First-principles data

According to r2SCAN meta-GGA, La2RhGe3 (space group Fmmm) has a states at the Fermi level per eV per atom of its element (La 5d) of 0.36, a states at the Fermi level per eV per atom of its element (La 4f) of 0.036, a states at the Fermi level per eV per atom of its element (Rh 4d) of 0.20, a states at the Fermi level per eV per atom of its element (Ge 4s) of 0.005 and a states at the Fermi level per eV per atom of its element (Ge 4p) of 0.16.

According to r2SCAN meta-GGA, the 193Ir Mössbauer spectrum of Nb2Ni3Ir3 (space group Pmmm) has a mean isomer shift against Ir metal of 0.92 mm/s.